r²SCAN predicts that the (10-11) surface of MgNi6Ga8 in R-3 (11.2 Å film) has a density of states within about 0.2 eV of the Fermi level of 0.353 states/eV per atom.
HSE gives the (101) surface of PdAuAl4 in P4/mmm (13.7 Å film) a density of states within about 0.2 eV of the Fermi level of 0.375 states/eV per atom.
HSE gives the (001) facet of BiO4Ru in P21/c (3.7 Å thin film) (remark: doubtful) a density of states within about 0.2 eV of the Fermi level of 0.144 states/eV per atom.
WC gives the (010) facet of Cu2SnTe3 in Imm2 (19.3 Å thin film) a density of states within about 0.2 eV of the Fermi level of 0.127 states/eV per atom.
TM predicts that C2N3Ti3Zr2 in C2/m has a density of states within about 0.2 eV of the Fermi level of 0.329 states/eV per atom.
HSE predicts that the (10-11) facet of AgAu2Zn4 in R-3m (7.4 Å thin film) has a density of states within about 0.2 eV of the Fermi level of 0.274 states/eV per atom.
PBEsol+SOC gives inverse Heusler AlCoFe2 a density of states within about 0.2 eV of the Fermi level of 0.776 states/eV per atom, a largest spin moment on one atom of 2.465 μB and a largest orbital moment on one atom, in size of 0.046 μB.
GGA-PBEsol predicts that the (0001) facet of Sn2Ta in P6222 (4.9 Å thin film) has a density of states within about 0.2 eV of the Fermi level of 0.853 states/eV per atom.
LDA predicts that a (100)-oriented film of manganese aluminum (approximately 8 Å thick, indexed in the unit cell of the ordered structure) has a density of states within about 0.2 eV of the Fermi level of 0.894 states/eV per atom, a spin polarisation near the Fermi level of -32.96 % and a largest spin moment on one atom of 2.470 μB.
LDA predicts that Al3GaN3Sb in P3m1 has a density of states within about 0.2 eV of the Fermi level of 0.141 states/eV per atom.
AM05 predicts that Fe4Mn in Fmmm has a density of states within about 0.2 eV of the Fermi level of 1.033 states/eV per atom, a spin polarisation near the Fermi level of 43.07 % and a largest spin moment on one atom of 2.207 μB.
LDA predicts that the (110) facet of Si6TaVW in Fmm2 (7.9 Å thin film) has a density of states within about 0.2 eV of the Fermi level of 0.490 states/eV per atom.
HSE predicts that the (010) facet of AgCu3Ru2 in Amm2 (6.3 Å thin film) has a density of states within about 0.2 eV of the Fermi level of 0.433 states/eV per atom.
r²SCAN predicts that the (001) facet of AsSc2 in P4/nmm (7.4 Å thin film) has a density of states within about 0.2 eV of the Fermi level of 0.931 states/eV per atom.
BLYP gives the (100) facet of FeIrLaSi2 in I-4m2 (12.2 Å thin film) (remark: doubtful) a density of states within about 0.2 eV of the Fermi level of 0.680 states/eV per atom, a spin polarisation near the Fermi level of -19.63 % and a largest spin moment on one atom of 2.079 μB.
N12 predicts that the (100) facet of GeNiV in P21/m (10.9 Å thin film) has a density of states within about 0.2 eV of the Fermi level of 0.780 states/eV per atom.
r2SCAN+rVV10 gives the (100) facet of CaRuSn in P4/nmm (13.5 Å thin film) a density of states within about 0.2 eV of the Fermi level of 0.523 states/eV per atom.
r²SCAN predicts that the (101) surface of VPt3Zn2 in P4/mmm (10.7 Å film) has a density of states within about 0.2 eV of the Fermi level of 0.520 states/eV per atom.
HSE predicts that RhTa8 in I4/mmm has a density of states within about 0.2 eV of the Fermi level of 0.706 states/eV per atom.
rVV10 predicts that Y3PdCu2 in P4/mmm has a density of states within about 0.2 eV of the Fermi level of 0.754 states/eV per atom.
r²SCAN gives the (100) facet of BaGe2IrRu in I-4m2 (4.3 Å thin film) (remark: doubtful) a density of states within about 0.2 eV of the Fermi level of 0.819 states/eV per atom.
r2SCAN+rVV10 predicts that the (110) surface of ZrCoNiZn in F-43m (6.3 Å film) has a density of states within about 0.2 eV of the Fermi level of 0.739 states/eV per atom.
GGA-PBEsol predicts that the (100) surface of TbNi2P2 in I4/mmm (5.7 Å film) has a density of states within about 0.2 eV of the Fermi level of 1.892 states/eV per atom, a spin polarisation near the Fermi level of -70.47 % and a largest spin moment on one atom of 5.918 μB.
AM05 gives PtRh4Ta5 in P4/mmm a density of states within about 0.2 eV of the Fermi level of 0.730 states/eV per atom.